{"compound": "Y3PSe2", "space_group": "P-3m1, trigonal", "method": "DFT-PBEsol", "lowest q = 0 optical phonon frequency ν_opt (minus sign if imaginary) [cm^-1]": 102.0, "phonon-limited basal-plane resistivity at room temperature [μΩ cm]": 22.59, "c-axis electron-phonon resistivity at room temperature [μΩ cm]": 21.04, "electron-phonon coupling constant λ": 0.429, "electronic MFP λe (T = 300 K) [nm]": 6.493}
{"compound": "Pt4AgCu5", "space_group": "Pmmm", "method": "DFT-PBEsol", "bulk modulus [GPa]": 200}
{"compound": "TaW3Rh2", "space_group": "Cmmm, orthorhombic", "method": "r²SCAN+rVV10", "mean density of states in a window of roughly ±0.2 eV centred on EF [states/eV per atom]": 0.534}
{"compound": "Ti2TaBi", "space_group": "P4/mmm", "method": "PET-OMat-S (machine-learned potential)", "formation enthalpy [eV/atom]": -0.1}